tetragonal PdBi₂, relaxed using the r2SCAN functional by DFT (r2SCAN) (remark: without dispersion, so weakly bound layers or chains may lie too far apart; the lattice has imaginary phonons at 295 K in one or more functionals) -> ρ₀λ product along a (constant mean free path approximation) 11.6 ×10⁻¹⁶ Ω m², ρλ along the c axis at constant λ 14.9 ×10⁻¹⁶ Ω m², ratio λ/⟨σ⟩ of mean free path to direction-averaged conductivity (constant λ) 12.5 ×10⁻¹⁶ Ω m²
amorphous Si3N4 with 4.3 NH2 and 4.3 NH per nm², RuO4 adsorbed on a full inhibitor layer of trichloro(propyl)silane (bound by Si(nPr)Cl3 + H* → SiC3H7Cl2* + HCl; 2.6 per nm²), 1.16 nm² cell by HSE06-D3(BJ)//r2SCAN+rVV10 (remark: not checked against measurements; one patch of a glass that a learned potential made; the slab has a lower form) -> E_ads of the molecule (negative = bound) -0.40 eV
a shorted capacitor of tetragonal (P4mm) PbTiO3 (001) between Pt(001) electrodes, 17 cation planes thick, ending in TiO2, fcc Pt strained to fit the film, abrupt single-domain model, with Sn in place of all the outermost cations at its top interface, polarized away from the top interface, planes counted from the interface that the polarization points away from by r2SCAN+rVV10 (remark: not checked against measurements) -> out-of-plane polar cation–anion displacement in cation layer 1 0.53 angstrom, out-of-plane polar cation–anion displacement in cation layer 2 0.48 angstrom, out-of-plane polar cation–anion displacement in cation layer 3 0.32 angstrom, out-of-plane polar cation–anion displacement in cation layer 4 0.47 angstrom, out-of-plane polar cation–anion displacement in cation layer 5 0.34 angstrom, out-of-plane polar cation–anion displacement in cation layer 6 0.46 angstrom
Si(111):Cl with one Cl on every top-layer Si atom, plus 1.7 adsorbed Cl per nm², removal of one surface atom as SiCl4(g), cell area 1.15 nm² by rev-vdW-DF2//r2SCAN+rVV10 (remark: not checked against measurements; a rebuilt layer, which a real surface needn't reach; an upper bound; its electronic state is in doubt) -> lowest-energy removal cost among the sites examined, any ligands taken off the surface 1.27 eV
Cu(111) (clean surface), C atom (bonded to H and 2 C) of intact adsorbed acetylacetone (enol), coverage 1.14 × 10¹⁴ cm⁻² by r2SCAN on r2SCAN+rVV10 geometries -> Q_Bader of C (ground state) 0.10 e, Bader charge on core-ionised C, counting the hole's positive charge -1.28 e, Bader electrons gained by the adsorbate upon core-hole creation (overestimates the charge transfer) 0.70
GaF₃(s) (space group R-3c), etch reaction GaF3(s) + HI(g) → GaF2I(g) + HF(g) by HSE06-D3(BJ)//r2SCAN+rVV10 (remark: only r2SCAN+rVV10 has a lab check's verdict) -> ΔE_rxn per atom removed (overall reaction) 1.81 eV
SiGe (F-43m) with N on 3.7% of the Si sites (8.7×10²⁰ cm⁻³), ordered alloy, periodic array of neutral dopants, at the undoped r2SCAN lattice, no spin-orbit coupling by LAK on r2SCAN geometries (remark: not checked against measurements) -> M_rms·V_cell for dopant scattering of electrons (q = 1.07 Å⁻¹, states 0.12 eV from E_c) 28 eV Å³
a free-standing (112) film of 8 cation layers cut from tetragonal (P42/nmc) Hf0.5Zr0.5O2, indexed on a 3.6 × 3.6 × 5.2 Å cell, Hf and Zr in alternate planes, with 3 HF taken up on each face per 37 Å² cell by r2SCAN+rVV10 (remark: not checked against measurements; it may have no barrier to the lower form; only metastable) -> effective CN in cation plane 1, numbered from the surface inward and averaged over both faces 6.5, effective CN in cation plane 2, numbered from the surface inward and averaged over both faces 5.9, effective CN in cation plane 3, numbered from the surface inward and averaged over both faces 6.5, effective CN in cation plane 4, numbered from the surface inward and averaged over both faces 6.4
4H-silicon carbide, Ge_Si center, 4H structure, h site of the Si sublattice, charge-neutral defect by DFT (PBEsol) -> Ge self-force constant along the softest principal axis 23.6 eV/Å², intermediate principal value of the onsite force-constant tensor Φ_ii of the germanium atom 24.4 eV/Å², on-site IFC of Ge (stiffest axis) 24.4 eV/Å²
Ruddlesden-Popper-type Sr₃Ti₂O₇, (001) film clamped to the lattice of SrVO3, space group Ccce, the ideal Ruddlesden-Popper cell's axes a ≤ b by r2SCAN+rVV10 (remark: not checked against measurements) -> lattice constant a 3.818 angstrom, lattice parameter b 3.818 angstrom, c-axis length 20.572 angstrom, V/Z 149.97 Å³, mean angle subtended at a shared anion by adjacent octahedral cations 175.5 deg
bare RuAl(110) surface, Cl atom (bonded to Al and 2 Ru of the surface) of reacted SiCl2 (split into ClSi (on Al and Ru) and Cl (on Al and Ru)), coverage 1.00 × 10¹⁴ cm⁻² by RPBE ΔSCF on r2SCAN+rVV10 geometries (remark: not checked against measurements; other products may be lower) -> Cl 2p3/2 core-level shift (CLS) from Cl bound to Si in gas-phase SiCl₂ after conversion to the vacuum scale by adding the adsorbate-free surface's work function -2.59 eV
reaction Ru(PhEt)(chd)* → Ru(PhEt)* + chd* on Ru(0001) precovered with 1.3 PhEt per nm², 1.59 nm² cell, PhEt: ethylbenzene, chd: 1,3-cyclohexadiene by harmonic transition-state theory on RPBE//rev-vdW-DF2 (remark: the path may rise further; only an estimate, as no saddle converged; may be too fast, as any rise to the separated fragments isn't counted; the reactant is unbound in this method, so this means little) -> log₁₀ of the forward rate constant k_f (s⁻¹) at 200 °C -0.3, log₁₀ of the forward rate constant k_f (s⁻¹) at 300 °C 1.9, log₁₀ of the forward rate constant k_f (s⁻¹) at 400 °C 3.4
Al–Bi pair (neutral atoms, isolated), lowest-lying state found, measured from the free-atom dissociation limit by scalar-relativistic LDA (remark: not checked against measurements; lacks spin-orbit coupling, which matters here) -> interaction energy at a separation of 1.6 Å 9.777 eV, interaction energy at a separation of 1.8 Å 2.780 eV, interaction energy at a separation of 2 Å -0.434 eV, interaction energy at a separation of 2.2 Å -1.692 eV, interaction energy at a separation of 2.4 Å -2.334 eV
gas-phase dissociation GeEtCl2 → GeEtCl + Cl by PBE0-D3(BJ)//ωB97X-D3(BJ) (remark: not checked against measurements) -> dissociation energy at 0 K 2.80 eV
wet-etch step in which OH⁻(aq) breaks the Si-Si bond of SiH₂(OH)-Si(SiH₃)₂GeH₃ (cluster model of SiGe), associative pathway, 3 additional explicit waters, etchant concentration 1 mol/L by PBE0-D3(BJ)/SMD//B3LYP-D4 (remark: this method missed its lab check) -> G(product complex) − G(separated reactants) at 25 °C -71.6 kJ/mol
dissociative electron ionisation of an isolated MoCl₂Br₃ molecule giving neutral MoCl₂Br₂, Br⁺ and 2 outgoing electrons by r2SCAN-D4//ωB97X-D3(BJ) (remark: not checked against measurements) -> reaction threshold energy from thermochemistry at 0 K 13.25 eV
fluorosilicate glass (SiOF) with 7 atomic percent fluorine (model composition Si₃₆F₈O₆₈), reaction Si-O + HF → Si-F + H-O of one molecule with one Si-O bond, attack on the Si of an SiO4 unit at one 1.63 Å bond chosen for a low saddle point, leaving O shared by 2 Si with a bridging angle of 132° by r2SCAN+rVV10 (remark: this method missed its lab check on reaction energies; the glass is a bond-switching model) -> Gibbs free energy of reaction at 25 °C with each gas at 1 bar 0.58 eV, Gibbs free energy of reaction at 400 °C with each gas at 1 bar 1.13 eV, Gibbs free energy of reaction at 900 °C with each gas at 1 bar 1.84 eV
amorphous In-Ga-Zn oxide (In:Ga:Zn = 2:1:2), O atom (bonded to 2 In and 1 Zn at 1.96 to 2.08 Å), defect-free, quenched sample 4 by LAK on r2SCAN geometries (remark: such values missed their lab check; a learned potential made the glass) -> ¹⁷O NMR quadrupolar coupling parameter C_Q 5.47 MHz
PdAl (space group P213), interstitial O by DFT (PBEsol) (remark: not checked against measurements) -> formation energy relative to the most stable O site in the extreme Pd-rich limit, where a native defect has zero formation energy 0.00 eV, formation energy relative to the most stable O site in the extreme Al-rich limit, where a native defect has zero formation energy 0.90 eV, E_f − E_f,min for O sites at mid-range chemical potentials 0.10 eV
gas-phase ion-pair formation e⁻ + SnMe(NH2) → SnMe⁺ + NH2⁻ + e⁻ by CCSD(T)//ωB97X-D3(BJ) (remark: not checked against measurements) -> reaction threshold energy from thermochemistry at 0 K 9.31 eV
HfF₄(100) slab, reaction Hf* + 4 F* + 2 Hhfac(g) → Hf vacancy + HfF2(hfac)2(g) + 2 HF(g) at a top Hf atom (originally bonded to 6 F), cell area 1.52 nm² by ωB97M-V//r2SCAN+rVV10 (remark: r2SCAN+rVV10 missed its lab check on which materials etch) -> ΔE_rxn per atom removed (overall reaction) 3.05 eV
(La,Y):Hf₀.₅Zr₀.₅O₂, tetragonal P42/nmc, 6.25% La plus 6.25% Y cation-site substitution with compensating vacancies on 3.12% of O sites, fully relaxed Hf₁₄Zr₁₄La₂Y₂O₆₂ supercell, one special quasi-random structure by HSE06 on r2SCAN+rVV10 geometries (remark: the same calculation in r2SCAN+rVV10 missed its lab check) -> energy relative to the polar orthorhombic Pca2_1 phase -6.6 meV per formula unit
gas-phase reaction YCp2(OSiMe3) → YCp2 + OSiMe3 by ωB97M-V//PBE0-D3(BJ) (remark: not checked against measurements) -> bond strength as the dissociation enthalpy at T = 298 K 563.2 kJ/mol, G(products) − G(reactants) at 298 K and 1 bar 510 kJ/mol, G(products) − G(reactants) at 500 K and 1 bar 470 kJ/mol, G(products) − G(reactants) at 700 K and 1 bar 430 kJ/mol
NaCl-type MgO with 4 Be substituted for Mg per 16 formula units, one quasi-random cell, (111) film clamped to the lattice of TiN, space group P1, pseudocubic axes a ≤ b ≤ c by DFT (PBEsol) (remark: not checked against measurements; for one orientation of the dopants) -> lattice constant a 4.179 angstrom, lattice parameter b 4.187 angstrom, c-axis length 4.212 angstrom, V/Z 18.41 Å³, maximum deviation of the cell angles from 90° 1.8 deg